{"compound": "amorphous InGaZnO4 with 6.9 OH per nm²", "system": "band of the symmetric C-H stretch of CH3 bonded to Al (2 modes per cell) at the reacting site before the step O-H* + O-AlMe2* → (O)2AlMe* + CH4 (earlier: AlMe3 monomer binds at O-H and loses Me as CH4), 1.2 nm² cell", "method": "PBEsol", "remark": "such values missed their lab check in r2SCAN+rVV10; one small patch, and a learned potential made the glass", "ω_harm (intensity-weighted mean) [cm^-1]": 2914}
{"compound": "α-cristobalite SiO2(101) surface with 4.9 single silanol groups per nm²", "system": "band of the antisymmetric C-H stretch of CH3 bonded to Mo (one mode per cell) at the reacting site after the step O-MoCl4* + AlMe3 → O-MoMeCl3* + AlMe2Cl (earlier: MoCl5 binds at O-H and loses Cl as HCl), lateral cell size 1.6 nm²", "method": "PBEsol", "remark": "such values missed their lab check in r2SCAN+rVV10; the product may have lower forms", "harmonic vibrational frequency [cm^-1]": 3084}
{"compound": "hydroxylated m-HfO2(001) surface at a bridging OH coverage of 7.6 nm⁻²", "system": "band of the bend of OH bonded to two Hf (the highest in wavenumber of 3 such; 3 modes per cell) at the reacting site before the step O-H* + MoO2Cl2 → O-MoO2Cl* + HCl, lateral cell size 1.1 nm²", "method": "rev-vdW-DF2", "remark": "such values missed their lab check in r2SCAN+rVV10", "ω_harm (intensity-weighted mean) [cm^-1]": 1105}
{"compound": "wurtzite ZnO", "system": "Si dopant on a Zn site paired with an Ag dopant on a Zn site, charge +2, C1 symmetry, local vibrational mode: the highest of 4, mainly a stretch of O-Si", "method": "r²SCAN", "remark": "its lab check passed, but had no case like this", "harmonic frequency [cm^-1]": 892, "harmonic LVM frequency ω with ³⁰Si instead of ²⁸Si as the defect Si atom [cm^-1]": 880, "¹⁸O-labelled mode wavenumber in the harmonic approximation (label replacing one ¹⁶O at 1.63 Å from the Si of the defect) [cm^-1]": 866}
{"compound": "Si(001)-(2×1):H surface (termination intact outside the sites involved)", "system": "band of the C-Si stretch of SiH2 bonded to C and Cl (mixed with the Si-C stretch of C bonded to four Si; one mode per cell) at the reacting site after the step SiH2Cl2(g) → SiH2Cl* + Cl* (at the two atoms of one dimer (bare Si and bare C)), lateral cell size 2.4 nm²", "method": "PBEsol", "remark": "the product may have lower forms", "harmonic vibrational frequency [cm^-1]": 769}
{"compound": "uncovered (0001) face of ruthenium", "system": "band of the skeletal bend at C bonded to O, Ru and W (mixed with the skeletal bend at C bonded to O and W; skeletal bend at W bonded to four C and four Ru; the higher in wavenumber of 2 such; one mode per cell) at the reacting site after the step W(CO)5* → W(CO)4* + CO* (earlier: W(CO)6 dissociates at its bond to CO), lateral cell size 1.0 nm²", "method": "PBEsol", "remark": "such values missed their lab check in r2SCAN+rVV10; the product may have lower forms", "harmonic vibrational frequency [cm^-1]": 407}
{"compound": "β-Si3N4(0001) covered with NH2 (6.0 nm⁻²) and NH (6.0 nm⁻²)", "system": "band of the antisymmetric Si-N stretch of NH bonded to two Si (one mode per cell) at the reacting site after the step N-H* + SiPh(OMe)3 → N-SiPh(OMe)2* + MeOH, lateral cell size 1.5 nm²", "method": "PBEsol", "remark": "such values missed their lab check in r2SCAN+rVV10; the product may have lower forms", "harmonic vibrational frequency [cm^-1]": 964}
{"compound": "hexagonal GaN", "system": "interstitial N paired with interstitial N, charge 0, C1 symmetry, local vibrational mode: the 4th highest of 7 found about its light atoms, in a phonon gap", "method": "r²SCAN", "remark": "its lab check passed, but had no case like this", "harmonic frequency [cm^-1]": 459, "ω_harm (¹⁴N → ¹⁵N at both defect N sites) [cm^-1]": 455, "harmonic vibrational wavenumber after ¹⁴N → ¹⁵N isotopic substitution of one N atom near the defect [cm^-1]": 453}